- orthorhombic MoWNbTa (space group Imm2, no. 44): LAK (remark: doubtful: it includes the strain energy of another functional's geometry) energy difference ΔE with respect to the P4mm ordered configuration 1.134 meV/atom
- tetragonal SnCdPb2S4 (space group I4/mmm, no. 139): WC (remark: doubtful: it includes the strain energy of another functional's geometry) energy difference ΔE with respect to the P4mm ordered configuration -2.447 meV/atom